Calculated properties

Task: estimate the PBE result for NiTi₂HfSi₄ (Pm, monoclinic).
Answer: density of states within about 0.2 eV of the Fermi level 0.516 states/eV per atom

Q: What does PBE+D3(BJ) give for TiMoS4 (P-6m2) (-3% biaxial strain in the (0001) plane) (remark: doubtful)?
A: The density of states within about 0.2 eV of the Fermi level is 0.163 states/eV per atom.